Simulation summary

formula & symmetry & case & method & remark & result \\
\hline
Li4PbSe2I2 & P4/mmm & +1.2% uniaxial deformation along [100] & WC & - & calculated smallest direct gap 0.731 eV \\
ScGa2AlO6 & Cm & at 2.5 GPa & DFT-LDA & doubtful & hole mass (harmonic mean over directions) 2.566 m_e \\
Ge5Si & P-3m1 & -1% (0001) biaxial strain & SCAN & - & calculated band gap 0.27 eV \\
TaW2Mo & C2/c & - & DFT (PBEsol) & - & density of states within about 0.4 eV of the Fermi level 0.435 states/eV per atom; energy relative to the C2/m order with 44% unlike pairs 0.067 meV/atom \\
PtSn2S6 & - & sheet & DFT (PBE) & - & electron affinity 4.89 eV \\
Sn2NiB2O6 & P21/c & - & PBE+U & - & energy of formation -2.03 eV per atom \\
PdNiAu2Sn4 & P-3m1 & -1.2% (0001) biaxial strain & DFT (PBEsol) & - & lattice constant a 4.079 Å; lattice constant c 10.97 Å; density 10.86 g/cm³; mean distance to the nearest neighbour 2.657 Å; shortest distance from Sn to its first shell of neighbours 2.612 Å; longest distance from Sn to its first shell of neighbours 2.799 Å \\
Y2GaN3 & Cm & - & TPSS & - & calculated smallest direct gap 1.214 eV \\
Ga4SbAs3 & P-43m & using the In4SbAs3 cell parameters & DFT (PBEsol) & doubtful & longitudinal speed of sound in a polycrystal 3.447 km/s; transverse speed of sound in a polycrystal 2.360 km/s; elastic Debye temperature 246.8 K \\
IrCo2 & P-3m1 & - & RPBE & not the ground state & density of states within about 0.2 eV of the Fermi level 1.286 states/eV per atom; mean Fermi velocity 3.222 10⁵ m/s; spin polarisation near the Fermi level -18.03 %; largest spin moment on one atom 1.677 μB \\
ZnSiN2 & P3m1 & +2.25% biaxial strain in (0001), no Poisson relaxation & MACE-MPA-0 (machine-learned potential) & without LO-TO splitting & top optical phonon 929 cm⁻¹ \\
CuZr & Pm-3m & -1% biaxial strain in the (111) plane & EAM (force field) & - & energy relative to the unstrained cell 2.684 meV/atom; mean in-plane stress, positive in tension -2.625 GPa \\
TiTaSi2 & Immm & - & DFT (PBE) & - & volume 15.3 Å³ per atom \\
Ba4SrCr5O14 & P-3m1 & - & PBE+U & - & largest spin moment on one atom 2.870 μB \\
Fe7Co & C2/m & - & EAM (force field) & - & lowest optical phonon at the zone centre (negative if imaginary) 81.16 cm⁻¹ \\
Ga5AlAs6 & C222 & +1% (001) biaxial strain & HSE06@PBE & - & calculated smallest direct gap 0.873 eV \\